Simulation summary

Hf2NbHgB4 (R-3m) / r²SCAN / magnetic moment per atom 0.00 Bohr magnetons per atom
Be3SiAs2Se2 (Pmc2_1) / Boltzmann equation in r²SCAN / ratio of coherence conductivity κ_c to total lattice thermal conductivity κ_L at room temperature (BTE with the r2SCAN functional) 0.20 % / max/min LTC anisotropy at room temperature (DFT-r2SCAN + BTE) 1.97 / minimum principal component of κ_ph(300 K) from the BTE at the r²SCAN level 39.64 W/m·K / average frequency-normalised phonon linewidth at room temperature (Boltzmann transport, r2SCAN) 0.24 % / Tr(κ_L)/3 at room temperature from DFT (r2SCAN) and the Boltzmann transport equation 61.48 W/m·K / direction-averaged κ_L (r2SCAN, 300 K, 20 nm grains) 8.43 W/m·K
CrFeNi2B4 (Pmm2) / r²SCAN / modulus of elasticity in shear 160 GPa / modulus of elasticity 401 GPa
PdBe2 (I4/mmm) / r²SCAN / magnetic moment per atom 0.00 Bohr magnetons per atom